At the r2SCAN molecular dynamics level, one impact of a neutral 8 eV He atom on bare W(100) surface (target at 0 K, bombarded at normal incidence, line of incidence 0.70 Å from W in the surface plane and 1.64 Å from W 1.5 Å beneath it, depth zero at the highest host atom, negative on the vacuum side) (remark: one trajectory, not a mean) shows a kinetic energy (KE) of the bombarding particle after 0.7 fs of 7.98 eV, a kinetic energy (KE) of the bombarding particle after 4 fs of 7.91 eV, a kinetic energy (KE) of the bombarding particle after 7.3 fs of 7.77 eV, a kinetic energy (KE) of the bombarding particle after 10.7 fs of 6.75 eV, a kinetic energy (KE) of the bombarding particle after 13.8 fs of 2.07 eV and a kinetic energy (KE) of the bombarding particle after 15.9 fs of 4.03 eV.